Simulation summary

Crystal & Symmetry & System & Functional & Remark & Result \\
\hline
ScAlGe & C2/m & - & PBEsol & - & Debye temperature ΘD from the average sound velocity 431.6 K \\
FeZrF6 & Fm-3m & neutral Zr vacancy, 32-atom cell & HSE12s & - & net spin magnetisation per cell 20 μ_B; maximum site-projected spin moment 4.438 μ_B \\
F14 In6 Se1 Te1 & Cm & - & HSE06+D3(BJ) & - & calculated band-gap energy 3.27 eV \\
Mo3Al2C & P4132 & Fe substituting for Mo, 1 in 12 & MACE-MPA-0 (machine-learned potential) & - & substitutional energy 0.18 eV \\
Ag5 Sc6 Sn1 & - & (001)-oriented film, slab thickness ca. 7 Å, Miller indices {110} in the underlying cubic lattice, Cu substitution at the outermost Ag positions & PBEsol & - & average nearest-neighbor distance 2.785 Å; thickness d from the bottommost to the topmost atom 4.721 Å; substituent–host NN distance in the slab 2.652 Å \\
Ba1 Fe2 O6 Sr1 & P4/mmm & neutral Ba-site vacancy, calculated in a cell of 40 atoms & r²SCAN & - & avg. 1NN radial relaxation around the defect (+ outward, − inward) 0.026 Å; maximum atomic displacement in the host lattice 0.062 Å \\
Cd3 Mg3 S4 Te2 & P3m1 & Bi atom occupying a Te lattice site (next to 1 Cd and 3 Mg), 1 out of 8 & LDA & doubtful: it includes the strain energy of another functional's geometry & substitutional energy 2.11 eV \\
Al1 Nb1 O4 & C2/c & neutral Nb-site vacancy, 24 atoms per supercell, pure elements as reference & r²SCAN & - & defect formation energy 16.82 eV \\
Cu1 Mg4 Zn1 & I422 & (100) slab, slab thickness = 6.5 Å & r²SCAN & - & WF 3.45 eV \\
Cs2AgCuBr5Cl & I4mm & - & PBEsol & - & reflectivity R(λ = 589 nm) 16.68 %; refractive index at 589 nm 1.359; imaginary part of the refractive index at 589 nm 0.980; refractive index at 193 nm 2.232; imaginary part of the refractive index at 193 nm 0.653 \\
Mn & P63/mmc & (0001) slab, slab thickness = 9.9 Å & vdW-DF2 & doubtful: it includes the strain energy of another functional's geometry & γ_surf 2.34 J/m² \\
Ga2 Sn1 Sr5 & Fmmm & - & r²SCAN & - & density of electronic states g(E) within roughly 0.4 eV on either side of the Fermi level 0.748 states/eV per atom \\
Pd9CuSn2 & P4/mmm & - & HSE06 & - & density of electronic states g(E) within roughly 0.4 eV on either side of the Fermi level 0.539 states/eV per atom \\
L12 Fe3Ge & - & Ru atom occupying a Ge lattice site, 1 out of 8 & r²SCAN & doubtful: the k-mesh, or the interpolation on it, may be too coarse & lattice parameter a 3.662 Å; average of the 12 shortest interatomic distances from the doping site 2.620 Å; relative change in volume per atom -0.355 % \\
Al2 In1 Ti3 & P4/mmm & - & r²SCAN & - & density of electronic states g(E) within roughly 0.2 eV on either side of the Fermi level 0.754 states/eV per atom \\
As1 Ba2 Hg1 Sb1 & P21/m & (010) slab, slab thickness = 4.7 Å & MACE-MPA-0+D3(BJ) (machine-learned potential) & - & γ_surf 0.66 J/m² \\
Sr2MgAu4Si3 & P-4m2 & Ni substituting for Si (4-fold site), 1 in 12 & PBEsol & - & density of electronic states g(E) within roughly 0.4 eV on either side of the Fermi level 0.446 states/eV per atom \\
Fe4Al3 & - & (001) film, about 10 Å thick ({100} on the underlying cubic axes), with Si for the outermost Al & LDA & - & magnetization M 1.14 Bohr magnetons per atom \\
Ni1 Pt5 & - & (010)-oriented film, approximately 12 Å thick, with Cu on the outermost Pt sites & HSE06 & - & degree of spin polarisation around EF -1.72 %; maximum site-projected spin moment 1.427 μ_B \\
La2 P1 Sr1 & R3m & (11-20) slab, slab thickness = 6.1 Å & r²SCAN & - & average nearest-neighbor distance 3.161 Å; z_max − z_min of the slab's atomic positions 4.212 Å; shortest interatomic distance d_min 2.804 Å \\
Ga2Al2B3As7 & I-4m2 & S substituting for As (site 1 of 4), 14.3% S & r²SCAN & - & unit cell dimension c 36.79 Å; average of the 4 shortest interatomic distances from the doping site 2.199 Å; relative change in volume per atom -1.450 % \\
YCd7Se8 & Fmm2 & close pair & HSE12s & doubtful: it includes the strain energy of another functional's geometry & pairwise interaction energy ΔE_int (positive = repulsive) 0.900 eV \\
Ag2 Au4 La1 & I4/mmm & - & PBEsol & - & C33 197.6 GPa; C44 20.70 GPa; VRH Poisson's ratio 0.390 \\
Al1 B4 Ti3 & Pmmm & neutral B-site vacancy (8-fold site), calculated in a cell of 32 atoms & PBEsol & - & density of electronic states g(E) within roughly 0.4 eV on either side of the Fermi level 0.407 states/eV per atom \\
Au1 Cl1 I2 Rb4 & P2/m & neutral I-site vacancy (site 2 of 2), calculated in a cell of 32 atoms & MS-B86bl & - & calculated maximum bandgap in the neighbourhood of the Fermi energy 2.875 eV; calculated energy of the lowest unoccupied state relative to the highest occupied state 0.499 eV \\
Cd7 Mg1 Te8 & R3m & Sb atom occupying a Te lattice site (site 2 of 8), 1 out of 24 & HSE06 & - & calculated energy of the lowest unoccupied state relative to the highest occupied state 0.000 eV \\
CmCd3O4 & Pm-3m & - & LDA+U+SOC & doubtful & calculated band-gap energy 0.00 eV \\
Ag1 Au1 Sc1 Y1 & P4mm & - & HSE06 & - & density of electronic states g(E) within roughly 0.2 eV on either side of the Fermi level 0.553 states/eV per atom; mean carrier speed at the Fermi energy 5.887 10⁵ m/s \\
Al1 O3 Si1 & - & (10-10)-oriented film, approximately 8 Å thick, indexed in the unit cell of the ordered structure & PBEsol & - & conduction band minimum below the vacuum level 2.26 eV \\
Ti2Ir6B & Fm-3m & V substituting for Ti, 1 in 8 & r²SCAN-L & - & density of electronic states g(E) within roughly 0.4 eV on either side of the Fermi level 0.519 states/eV per atom \\
Ag1 Ba2 O6 Sb1 & I4/m & (100) slab, slab thickness = 11.2 Å & HSE03 & - & calculated band-gap energy 1.36 eV \\
Co3 Ni1 Pd1 & Cmcm & (001) slab, slab thickness = 8.1 Å & PBEsol & - & density of electronic states g(E) within roughly 0.2 eV on either side of the Fermi level 1.081 states/eV per atom; degree of spin polarisation around EF -68.66 %; maximum site-projected spin moment 1.883 μ_B \\